Task: estimate the ωB97M-V/SMD//B3LYP-D4 result for the second intermediate in Ge–O bond cleavage of Ge(OH)3-OGeH3 (GeO2 cluster model) by HF in water (3 further explicit waters, etchant at 1 mol/L, associative path; at this point: adduct).
Answer: WBI of the Ge–O bond to the leaving group 0.46, charge of the central Ge in Knizia's intrinsic atomic orbital scheme 1.78 e, IAO partial charge of the leaving oxygen atom -0.79 e and new-bond Ge–F Wiberg index 0.50

Task: estimate the ωB97M-V//PBE0-D3(BJ) result for the gas-phase reaction ZnH(hmds) → Zn + SiMe3(NHSiMe3) (hmds: bis(trimethylsilyl)amido) (remark: not checked against measurements; spin-contaminated).
Answer: one-step enthalpy of the transition state relative to the reactants at 298 K 296.5 kJ mol⁻¹, Gibbs free energy of activation at 298 K and 1 bar (one step) 295 kJ mol⁻¹, Gibbs free energy of activation at 500 K and 1 bar (one step) 294 kJ mol⁻¹ and Gibbs free energy of activation at 700 K and 1 bar (one step) 293 kJ mol⁻¹

Q: What does r²SCAN ΔSCF give for a sulfur-for-oxygen substitution paired with a germanium-for-silicon substitution (SO–GeSi) in quartz (SiO2) (P3_221) (charge 0, atom: O with 1 Si at 1.62 Å and 1 Ge at 1.74 Å, 1.7 Å from the defect) (remark: such values missed their lab check)?
A: The EB(O 1s) − EB(O 1s, perfect crystal) is -0.29 eV, the O 1s BE shift due to initial-state effects, relative to the perfect lattice is 0.23 eV and the final-state contribution to the O 1s core-level shift relative to the perfect crystal is -0.52 eV.

Task: estimate the HSE06 on r²SCAN geometries result for an O atom (bonded to 2 In and 1 Ga; 3.72 Å from the defect) at an O vacancy holding one H (charge +1; as H on metal; the missing O was bonded to 1 In, 1 Ga and 2 Zn; nearest metals Ga at 1.9 Å, In at 2.3 Å, Zn at 2.6 Å, Zn at 3.1 Å and In at 3.6 Å) in InGaZnO4 in the amorphous state (remark: such values missed their lab check; a learned potential made the glass; includes a lasting rearrangement of the glass).
Answer: C_Q (e²qQ/h) of ¹⁷O 5.71 MHz

Task: estimate the r2SCAN result for [1-100](11-27) STGB of hcp Ru.
Answer: maximum interstitial hole radius (hole center to nearest nucleus) 2.09 Å

Task: estimate the rev-vdW-DF2 on r²SCAN+rVV10 geometries result for one Kr atom in Al2O3 in the amorphous state (at the limiting aperture of a single model cell, centered 1.73 Å from the closest atom of the undeformed glass, with a nearest contact of 2.57 Å from diffusant Kr to network O) (remark: not checked against measurements; a learned potential made the glass; bonds of the glass change; the gas only turns or shifts at the saddle; one of the path's saddles is unconfirmed, so the barrier may be too low; a lower path may be missing).
Answer: bottleneck energy of the easiest permeation path through the glass, relative to the permeant in vacuum 6.80 eV and energy barrier for diffusion along the easiest path through the glass (highest point minus lowest-energy site) 4.41 eV

Q: What does PBEsol ΔSCF on r²SCAN+rVV10 geometries give for a surface Zn atom (bonded to 3 O, and to N of the adsorbate; level with the adsorbate-free surface's top heavy atom; Zn-O 1.91 to 2.01 Å, Zn-adsorbate N 2.04 Å) beside the adsorbed product of the step Hf(NMe2)4 → Hf(NMe2)3* + NMe2* on bare wurtzite ZnO(10-10) (coverage 0.75 per nm²) (remark: its lab check passed, but had no case like this; the product may have lower forms)?
A: The ΔEB(Zn 2p3/2) relative to the substrate line is 0.00 eV.

Task: estimate the r²SCAN+rVV10 result for the band of the wag of NH2 bonded to Al (mixed with the rock of NH2 bonded to Al; the 2nd highest in wavenumber of 3 such; 2 modes per cell) on AlN(0001) with NH2 and NH3 coadsorbed in a 3:1 ratio and occupying all top-layer Al sites (cell covering 1.0 square nanometres) (remark: the slab has an unscreened polarization field).
Answer: intensity-weighted mean harmonic frequency 706 1/cm